Calculated properties

Li2PdO2 (Immm), temperature: 600, bands: hse06, doping: 19 by Boltzmann transport with scattering in proportion to the density of states (r2SCAN's bands fitted to HSE06's, with spin-orbit coupling) → thermoelectric power for 10¹⁹ electrons/cm³ at 600 K in the DOS scattering model -421 μV/K, thermopower at 600 K for 10¹⁹ cm⁻³ hole doping with a scattering rate proportional to the density of states 493 μV/K
monoclinic InRb2Ge4As7 (Cm) by r2SCAN → shear modulus 15 GPa, modulus of elasticity 36 GPa
orthorhombic Hf6CoN4 (Cmcm) by r2SCAN → spectral bandwidth of optical hyperbolicity 0.00 eV, C* (CIE L*C*h) 6, CIELAB lightness 78, a* (redness/greenness) 1, yellowness (b*) 5.7, minimum principal-axis plasma energy ħω_p,min 2.30 eV
tetragonal AlGa3P4 (I-42m) by r2SCAN+rVV10 → ΔHf -0.56 eV atom⁻¹
MgTi2O2(PO4)2 (P21/c) by HSE06 → volume per atom 11.6 Å³ per atom
LiOsGe4 (I4/mcm) by Ziman's formula (on r2SCAN's electron-phonon coupling, with PBEsol's spin-orbit correction) → temperature coefficient of the phonon-limited resistivity at 300 K (r2SCAN, with any spin-orbit correction) 0.358 % per K
double perovskite BiLaSr2O6 by r2SCAN+rVV10 → crystallographic density Dx 6.54 g/cc, energy above the convex hull of competing phases -16 meV/atom, atomization energy per atom 5.43 eV atom⁻¹
tetragonal CdNdAsO (P4/nmm) by r2SCAN → crystallographic density Dx 7.16 g/cc, energy above the convex hull of competing phases -36 meV/atom
monoclinic TiMgDy2O6 (P21/c) by PBEsol → crystallographic density Dx 7.36 g/cc, energy above the convex hull of competing phases -4 meV/atom
B1 YbTe by HSE06 → calculated Eg^dir 1.51 eV
monoclinic Mo2Ba3O9 (C2/c) by HSE06 → calculated Eg^dir 4.10 eV, calculated band gap with SOC 4.10 eV, crystallographic density Dx 6.03 g/cc, energy above the convex hull of competing phases 33 meV/atom
trigonal Cd5TeSe4 (P3m1) by r2SCAN+rVV10 → max. principal κL (300 K, BTE, r2SCAN) 3.32 W/(m·K)
MgIn2Bi (P4/mmm) by r2SCAN+rVV10 → shear modulus 6 GPa, modulus of elasticity 17 GPa
Pd8Ge2Si (C2/m), (11-2) surface by r2SCAN → E_surf 1.43 J/m2
LiNbN2 (Pnma) by HSE06 → volume per atom 11.7 Å³ per atom
tetragonal MgK2GeTe4 (I-42m) by HSE06 → volume per atom 33.9 Å³ per atom